First-principles data

formula  space group  case  theory  remark  result
monoclinic Cs5H4Br(010)  #12  9.1 Å thin film  r²SCAN  -  surface energy σ 0.20 J m-2
orthorhombic Lu5Sn3O  #69  O-site P (P_O), 1 in every 4 substituted  GGA-PBEsol  -  average DOS within approximately ±0.4 eV of the Fermi level 0.622 states/eV per atom
HfCoAl2  -  (001) film, about 13 Å thick (on the ordered crystal's own axes), with In for the outermost Al  HSE  -  average DOS within approximately ±0.2 eV of the Fermi level 0.251 states/eV per atom
monoclinic GeSi3C3Sn  #6  Sn-site Sb (Sb_Sn), 1 in every 4 substituted  PBEsol+D3(BJ)  -  average DOS within approximately ±0.4 eV of the Fermi level 0.103 states/eV per atom
monoclinic Cs3BAs2(110)  #15  13.5 Å thin film  r²SCAN  -  surface energy σ 0.19 J m-2
cubic VCoGe  #216  Ge-site As (As_Ge), 1 in every 8 substituted  GGA-PBEsol  doubtful  total magnetization of the cell 0.126 Bohr magnetons; largest single-site spin moment (m_max) 0.024 Bohr magnetons
Ca4Al2N  -  (110)-oriented slab, ~8 Å thick, indexed on the ordered crystal's axes, outermost Ca replaced by Sr  HSE  -  average DOS within approximately ±0.2 eV of the Fermi level 0.310 states/eV per atom
trigonal Ta4Nb2C3  #156  C-site N (N_C) (site 1 of 3), 1 in every 12 substituted  optB88-vdW  -  average DOS within approximately ±0.4 eV of the Fermi level 0.349 states/eV per atom
PdCl2  -  neutral Pd vacancy (V_Pd) in a sheet, supercell of 36 atoms  TASK  -  EA 6.27 eV
cubic RhPt3  #221  -  r²SCAN  -  lattice parameter a 3.906 Å; theoretical density 19.18 g cm⁻³; average nearest-neighbor distance 2.762 Å; shortest interatomic contact 2.762 Å
monoclinic In5P2As2Sb(010)  #8  4.3 Å thin film  MACE-MPA-0 (machine-learned potential)  -  surface energy σ 0.40 J m-2
orthorhombic La4PtSeTe2  #74  -  PET-MAD-S 1.6 (machine-learned potential)  -  elastic-constant Debye temperature TD 201.7 K
Ru5Ni2Pt  Cm  -  GGA-PBEsol  -  calculated VBM–CBM gap 0.00 eV
tetragonal BaAgSb(100)  #109  7.1 Å thin film  GAM  -  workfunction 3.33 eV
monoclinic Cs2Zn2STe2(010)  #12  11.0 Å thin film  r²SCAN+D4  -  surface energy σ 0.30 J m-2
orthorhombic MgP2  #64  P-site Sn (Sn_P) (4-fold site), 1 in every 24 substituted  GGA-PBEsol  -  ΔE_sub 1.54 eV
orthorhombic CoPd5HfGe4  #38  -  r²SCAN  doubtful: the cell and its end members may not have kept one structure  mixing energy relative to Co6HfGe4 and Pd6HfGe4 in the P-6m2 structure 13.69 meV atom⁻¹
Ruddlesden-Popper Sr3Fe2O6  #139  -  AM05  not the ground state  calculated VBM–CBM gap 0.00 eV
orthorhombic Cs2GeP2  #72  -  HISS  -  calculated widest gap in the density of states around EF 2.198 eV; calculated E_LUMO − E_HOMO 2.198 eV
trigonal Ga6NP5  #156  neutral Ga vacancy (V_Ga) (site 2 of 6), 48-atom supercell, referenced to the pure elements  r²SCAN  doubtful  formation enthalpy 4.35 eV
A15 Fe(001)  -  5.0 Å thin film  r²SCAN  -  average DOS within approximately ±0.2 eV of the Fermi level 0.701 states/eV per atom; near-EF spin polarization -65.80 %; largest single-site spin moment (m_max) 3.083 Bohr magnetons
Si4CGe3  P3m1  (11-20) surface, 3.7 Å film  rev-vdW-DF2  -  E_vac − E_VBM 5.27 eV
tetragonal TaPd  #129  Pd-site Pb (Pb_Pd), 1 in every 16 substituted  LDA (VWN)  -  average DOS within approximately ±0.4 eV of the Fermi level 0.704 states/eV per atom
W2Mo3S2Se8  Cm  -  PET-MAD-S 1.6+D3(BJ) (machine-learned potential)  without LO-TO splitting  highest phonon wavenumber at q = 0 (without LO–TO splitting) 395 cm⁻¹